First-principles data

Task: estimate the PBEsol on HSE06 geometries result for chlorine at the carbon position (ClC) in 4H-silicon carbide (4H polytype, charge 0, spin 1/2, on the hexagonal site of C, about Cs symmetry, nucleus: Si with 4 C at 1.89 to 1.90 Å and 1 Si at 2.64 Å, 2.64 Å from the atom with the most spin) (remark: the isotropic part lacks core polarization).
Answer: ²⁹Si isotropic hyperfine coupling constant -26.7 MHz and ²⁹Si anisotropic hyperfine parameter b (with A∥ = a + 2b) -1.31 MHz

Task: estimate the HSE06 result for a gold–fluorine defect pair (Au_Si–F_i) in c-silicon (charge 0, spin 1, about Cs symmetry, nucleus: Si with 4 Si at 2.34 to 2.36 Å, 3.74 Å from the atom with the most spin) (remark: the ground state is unsure; the isotropic part lacks core polarization).
Answer: ²⁹Si isotropic hyperfine coupling constant -18.3 MHz and ²⁹Si anisotropic hyperfine parameter b (with A∥ = a + 2b) -2.68 MHz

Q: What does PBEsol on HSE06 geometries give for N on Si's site in beta-Si3N4 [P63/m] (charge 0, spin 1/2, about C1 symmetry, nucleus: Si with 4 N at 1.71 to 1.83 Å, 3.0 Å from the atom with the most spin) (remark: the isotropic part lacks core polarization)?
A: The ²⁹Si isotropic hyperfine coupling constant is -16.3 MHz and the ²⁹Si anisotropic hyperfine parameter b (with A∥ = a + 2b) is -1.62 MHz.

Task: estimate the PBEsol on HSE06 geometries result for Cr on Si's site in α-quartz SiO2 [P3221] (charge 0, spin 1, about C2 symmetry, nucleus: Si with 4 O at 1.61 to 1.62 Å, 3.13 Å from the atom with the most spin, mean of 2 alike, the higher in isotropic coupling's size of 2 such) (remark: the isotropic part lacks core polarization).
Answer: ²⁹Si isotropic hyperfine coupling constant -7.51 MHz and ²⁹Si anisotropic hyperfine parameter b (with A∥ = a + 2b) -0.85 MHz

Task: estimate the r²SCAN on HSE06 geometries result for a nitrogen-site vacancy (VN) in sinoite (disilicon dinitride oxide) (charge +2, spin 1/2, about C1 symmetry, nucleus: Si with 1 O at 1.67 Å and 3 N at 1.71 to 1.72 Å, 5.17 Å from the atom with the most spin) (remark: this charge is never the stable one; the isotropic part lacks core polarization).
Answer: ²⁹Si isotropic hyperfine coupling constant -10.6 MHz and ²⁹Si anisotropic hyperfine parameter b (with A∥ = a + 2b) -1.24 MHz

Task: estimate the r²SCAN on HSE06 geometries result for a nitrogen–vacancy defect pair (NO–VO) in zircon-type hafnium orthosilicate (charge +2, spin 1/2, about Cs symmetry, nucleus: Si with 3 O at 1.63 Å and 1 N at 1.77 Å, 1.77 Å from the atom with the most spin) (remark: the isotropic part lacks core polarization).
Answer: ²⁹Si isotropic hyperfine coupling constant 32.9 MHz and ²⁹Si anisotropic hyperfine parameter b (with A∥ = a + 2b) 0.90 MHz

Q: What does HSE06 give for a silicon-site vacancy (VSi) in zinc-blende SiGe (an ordered alloy, charge -1, spin 3/2, about Td symmetry, nucleus: Si with 4 Ge at 2.40 to 2.41 Å, 4.76 Å from the atom with the most spin, mean of 12 alike) (remark: the isotropic part lacks core polarization)?
A: The ²⁹Si isotropic hyperfine coupling constant is 1.00 MHz and the ²⁹Si anisotropic hyperfine parameter b (with A∥ = a + 2b) is -0.10 MHz.